Simulation summary

crystal & space group & theory & remark & Ir$_{3}$Si$_{2}$–Rh$_{3}$Si$_{2}$ mixing energy (P-3m1 endmembers as reference) [meV/atom] \\
\hline
IrRh2Si2 & C2/m & r2SCAN+SOC & doubtful: it includes the strain energy of another functional's geometry & 8.459 \\